DFT (r2SCAN) gives Nb3O7 (No. 139) a bulk elastic modulus of 185 GPa.

HSE06 fit to orders, Monte Carlo gives FeRuO4 (I41md) (transition: Néel) a Néel temperature from HSE06 energy mapping of 479 K.

DFT (r2SCAN) gives Fe4CoPd6Pt7 (No. 38) a bulk elastic modulus of 214 GPa.

DFT (r2SCAN) gives Ti5Mn4 (P-31m) a bulk elastic modulus of 50 GPa.